DFT results

Compound; Symmetry; Method; min. pitch of two adjacent waveguides operating at 450 nm [nm]
Al2BeN4Si; Pmn21; MPB, on r2SCAN with the gap of HSE06; 795
NbO4Sc; Cmcm; MPB, on r2SCAN with the gap of HSE06; 588